## Ge3Si5 in Cm, #8, uniaxial strain ε = -1.5% along [100]
GFN1-xTB (tight binding) results
remark: doubtful: the gap is so narrow that the bands may be inverted
CBM effective mass: 0.29 m_e

## willemite-II silicon nitride, uniaxial strain ε = +0.75% along [111]
DFT-PBEsol results
remark: doubtful: the k-points may have missed a band edge, or a crossing of bands
CBM effective mass: 0.70 m_e
measured: Si3N4 (amorphous): electron mass = 0.5 m_e (film, approximate value)

## InSbSe3 in R3m, #160
PBEsol+D3(BJ) results
remark: doubtful: the gap is so narrow that the bands may be inverted
CBM effective mass: 0.21 m_e

## KLuS2 in R-3m
DFT-PBE results
CBM effective mass: 0.54 m_e

## InTaO4 in Cmc21
DFT-PBE results
CBM effective mass: 0.49 m_e

## ZrPtS4 in P-1
PBE+D3(BJ) results
CBM effective mass: 0.90 m_e

## K5AgTe3 in P-62m, #189
DFT-PBEsol results
CBM effective mass: 0.24 m_e

## Mg3Al2O6 in R3m
DFT-PBE results
CBM effective mass: 0.35 m_e

## Ge5SiN8 in I-4
vdW-DF-cx results
CBM effective mass: 0.24 m_e

## tetragonal zirconia, +3.38% shear, axes [110] and [001]
GLLB-SC results
CBM effective mass: 1.04 m_e

## Mg4HfTiS8 in P2221
DFT-r2SCAN results
CBM effective mass: 1.31 m_e

## Ba2TiSnO6 in Amm2, #38, uniaxially strained by +2% along [001], zero transverse strain
DFT-r2SCAN results
CBM effective mass: 0.45 m_e

## Ge2SSe in Pmn21, #31
DFT (LDA) results
remark: doubtful
CBM effective mass: 0.28 m_e

## Sc4HfZrO10 in Amm2, #38, -1% isotropic strain within the (001) plane
DFT-PBEsol results
remark: doubtful: the differences between the cells may be largely numerical noise or rounding
CBM effective mass: 2.32 m_e

## Ge3Si3N8 in C2, -3% uniaxial strain along [001]
DFT-PBEsol results
CBM effective mass: 0.40 m_e

## Al5PSb4 in R3m, #160
PBE+D3 results
remark: doubtful: the gap is so narrow that the bands may be inverted
CBM effective mass: 0.13 m_e

## MgZnO2 in R-3m, #166, (0001) in-plane biaxial strain of +2%, no out-of-plane cell relaxation
WC results
CBM effective mass: 0.24 m_e

## CuLaC2O6 in R-3, #148
DFT-r2SCAN results
CBM effective mass: 1.86 m_e

## BaSr2P2O8 in R-3m, #166, +4.5% isotropic strain within the (0001) plane
DFT-PBE results
CBM effective mass: 0.42 m_e

## PHF2 in P212121, #19, -2.25% isotropic strain within the (001) plane
rev-vdW-DF2 results
remark: doubtful
CBM effective mass: 0.94 m_e

## Ag2LiScCl6 in Fm-3m, #225
DFT-r2SCAN results
CBM effective mass: 0.39 m_e

## PbZnSeTe in R3m
DFT-PBEsol results
CBM effective mass: 0.40 m_e

## GaSc5N6 in Amm2, #38
DFT-r2SCAN results
CBM effective mass: 0.52 m_e

## KLiNb2O6 in R3, #146
DFT-PBEsol results
CBM effective mass: 0.88 m_e